Simulation summary

With AMSET without the carriers' screening of phonons (r2SCAN's bands fitted to HSE06's, with spin-orbit coupling), we obtain for Sr2La2O5 [Cmce] a polar optical phonon (POP) fraction of intrinsic electron scattering at 600 K of 99 %, an n-type power factor anisotropy at 600 K (AMSET, best-axis peak over worst-axis value at the same doping) of 10.1, a maximum n-type power factor along the best axis at 600 K (AMSET) of 2.7 μW/(cm K²), an AMSET n-type conductivity at 600 K for n = 10¹⁹ cm⁻³ of 4 S/cm and a μ_e (n = 10¹⁹ cm⁻³, 600 K, AMSET) of 3 cm² V⁻¹ s⁻¹. With AMSET without the carriers' screening of phonons (r2SCAN's bands fitted to HSE06's, with spin-orbit coupling), we obtain for tetragonal cuprous sulfide a polar optical phonon (POP) fraction of intrinsic electron scattering at 600 K of 92 %, an n-type power factor anisotropy at 600 K (AMSET, best-axis peak over worst-axis value at the same doping) of 1.0, a maximum n-type power factor along the best axis at 600 K (AMSET) of 12.1 μW/(cm K²), an AMSET n-type conductivity at 600 K for n = 10¹⁹ cm⁻³ of 244 S/cm and a μ_e (n = 10¹⁹ cm⁻³, 600 K, AMSET) of 152 cm² V⁻¹ s⁻¹. Calculations on K3Sb [P63/mmc] with AMSET without the carriers' screening of phonons (r2SCAN's bands fitted to HSE06's, with spin-orbit coupling) yield a polar optical phonon (POP) fraction of intrinsic electron scattering at 600 K of 99 %, an n-type power factor anisotropy at 600 K (AMSET, best-axis peak over worst-axis value at the same doping) of 1.4, a maximum n-type power factor along the best axis at 600 K (AMSET) of 3.0 μW/(cm K²), an AMSET n-type conductivity at 600 K for n = 10¹⁹ cm⁻³ of 64 S/cm and a μ_e (n = 10¹⁹ cm⁻³, 600 K, AMSET) of 40 cm² V⁻¹ s⁻¹. With AMSET without the carriers' screening of phonons (r2SCAN's bands fitted to HSE06's, with spin-orbit coupling), we obtain for Cs2Sb4S7 [C2/c] a polar optical phonon (POP) fraction of intrinsic electron scattering at 600 K of 91 %, an n-type power factor anisotropy at 600 K (AMSET, best-axis peak over worst-axis value at the same doping) of 93.7, a maximum n-type power factor along the best axis at 600 K (AMSET) of 5.5 μW/(cm K²), an AMSET n-type conductivity at 600 K for n = 10¹⁹ cm⁻³ of 6 S/cm and a μ_e (n = 10¹⁹ cm⁻³, 600 K, AMSET) of 4 cm² V⁻¹ s⁻¹. With AMSET without the carriers' screening of phonons (r2SCAN's bands fitted to HSE06's, with spin-orbit coupling), we obtain for Na2WO4 (disodium tungstate) [Fd-3m] a polar optical phonon (POP) fraction of intrinsic electron scattering at 600 K of 79 %, an n-type power factor anisotropy at 600 K (AMSET, best-axis peak over worst-axis value at the same doping) of 1.0, a maximum n-type power factor along the best axis at 600 K (AMSET) of 1.3 μW/(cm K²), an AMSET n-type conductivity at 600 K for n = 10¹⁹ cm⁻³ of 0.00 S/cm and a μ_e (n = 10¹⁹ cm⁻³, 600 K, AMSET) of 0.0 cm² V⁻¹ s⁻¹. Calculations on ordered Mg0.5Cd0.5Se [P-4m2] with AMSET without the carriers' screening of phonons (r2SCAN's bands fitted to HSE06's, with spin-orbit coupling) yield a polar optical phonon (POP) fraction of intrinsic electron scattering at 600 K of 96 %, an n-type power factor anisotropy at 600 K (AMSET, best-axis peak over worst-axis value at the same doping) of 1.1, a maximum n-type power factor along the best axis at 600 K (AMSET) of 3.4 μW/(cm K²), an AMSET n-type conductivity at 600 K for n = 10¹⁹ cm⁻³ of 99 S/cm and a μ_e (n = 10¹⁹ cm⁻³, 600 K, AMSET) of 62 cm² V⁻¹ s⁻¹. Calculations on WFeSi [F-43m] with AMSET without the carriers' screening of phonons (r2SCAN's bands fitted to HSE06's, with spin-orbit coupling) yield a polar optical phonon (POP) fraction of intrinsic electron scattering at 600 K of 98 %, an n-type power factor anisotropy at 600 K (AMSET, best-axis peak over worst-axis value at the same doping) of 1.0, a maximum n-type power factor along the best axis at 600 K (AMSET) of 52.3 μW/(cm K²), an AMSET n-type conductivity at 600 K for n = 10¹⁹ cm⁻³ of 587 S/cm and a μ_e (n = 10¹⁹ cm⁻³, 600 K, AMSET) of 366 cm² V⁻¹ s⁻¹. Calculations on Ba2ZnN2 [I4/mmm] with AMSET without the carriers' screening of phonons (r2SCAN's bands fitted to HSE06's, with spin-orbit coupling) yield a polar optical phonon (POP) fraction of intrinsic electron scattering at 600 K of 96 %, an n-type power factor anisotropy at 600 K (AMSET, best-axis peak over worst-axis value at the same doping) of 3.2, a maximum n-type power factor along the best axis at 600 K (AMSET) of 12.7 μW/(cm K²), an AMSET n-type conductivity at 600 K for n = 10¹⁹ cm⁻³ of 10 S/cm and a μ_e (n = 10¹⁹ cm⁻³, 600 K, AMSET) of 6 cm² V⁻¹ s⁻¹. Calculations on BaAu2S2 [I41/amd] with AMSET without the carriers' screening of phonons (r2SCAN's bands fitted to HSE06's, with spin-orbit coupling) yield a polar optical phonon (POP) fraction of intrinsic electron scattering at 600 K of 99 %, an n-type power factor anisotropy at 600 K (AMSET, best-axis peak over worst-axis value at the same doping) of 1.5, a maximum n-type power factor along the best axis at 600 K (AMSET) of 8.9 μW/(cm K²), an AMSET n-type conductivity at 600 K for n = 10¹⁹ cm⁻³ of 17 S/cm and a μ_e (n = 10¹⁹ cm⁻³, 600 K, AMSET) of 11 cm² V⁻¹ s⁻¹. Calculations on Cu2Al2TeSe3 [C2] with AMSET without the carriers' screening of phonons (r2SCAN's bands fitted to HSE06's, with spin-orbit coupling) yield a polar optical phonon (POP) fraction of intrinsic electron scattering at 600 K of 96 %, an n-type power factor anisotropy at 600 K (AMSET, best-axis peak over worst-axis value at the same doping) of 1.1, a maximum n-type power factor along the best axis at 600 K (AMSET) of 7.2 μW/(cm K²), an AMSET n-type conductivity at 600 K for n = 10¹⁹ cm⁻³ of 202 S/cm and a μ_e (n = 10¹⁹ cm⁻³, 600 K, AMSET) of 126 cm² V⁻¹ s⁻¹. Calculations on wurtzite-stannite Cu2MgSiSe4 with AMSET without the carriers' screening of phonons (r2SCAN's bands fitted to HSE06's, with spin-orbit coupling) yield a polar optical phonon (POP) fraction of intrinsic electron scattering at 600 K of 93 %, an n-type power factor anisotropy at 600 K (AMSET, best-axis peak over worst-axis value at the same doping) of 1.3, a maximum n-type power factor along the best axis at 600 K (AMSET) of 6.5 μW/(cm K²), an AMSET n-type conductivity at 600 K for n = 10¹⁹ cm⁻³ of 176 S/cm and a μ_e (n = 10¹⁹ cm⁻³, 600 K, AMSET) of 110 cm² V⁻¹ s⁻¹. With AMSET without the carriers' screening of phonons (r2SCAN's bands fitted to HSE06's, with spin-orbit coupling), we obtain for chalcopyrite copper gallium disulfide a polar optical phonon (POP) fraction of intrinsic electron scattering at 600 K of 93 %, an n-type power factor anisotropy at 600 K (AMSET, best-axis peak over worst-axis value at the same doping) of 1.0, a maximum n-type power factor along the best axis at 600 K (AMSET) of 6.2 μW/(cm K²), an AMSET n-type conductivity at 600 K for n = 10¹⁹ cm⁻³ of 163 S/cm and a μ_e (n = 10¹⁹ cm⁻³, 600 K, AMSET) of 101 cm² V⁻¹ s⁻¹. Calculations on Zn2GeSiN4 [P21] with AMSET without the carriers' screening of phonons (r2SCAN's bands fitted to HSE06's, with spin-orbit coupling) yield a polar optical phonon (POP) fraction of intrinsic electron scattering at 600 K of 95 %, an n-type power factor anisotropy at 600 K (AMSET, best-axis peak over worst-axis value at the same doping) of 1.0, a maximum n-type power factor along the best axis at 600 K (AMSET) of 3.5 μW/(cm K²), an AMSET n-type conductivity at 600 K for n = 10¹⁹ cm⁻³ of 79 S/cm and a μ_e (n = 10¹⁹ cm⁻³, 600 K, AMSET) of 49 cm² V⁻¹ s⁻¹.